First-principles data

## LaZnSbO [P4/nmm], carriers: both
HSE06 results
least vertical distance from the holes' band to the next, near its edge, in HSE06: 0.35 eV
mean mass of the heavier carrier in HSE06: 0.34 mₑ